Calculated properties

gas-phase dissociation Se(SiMe3)F⁺ → Se(SiMe3) + F⁺ by ωB97M-V//ωB97X-D3(BJ) (remark: not checked against measurements) => dissociation energy (T = 0 K) 12.29 eV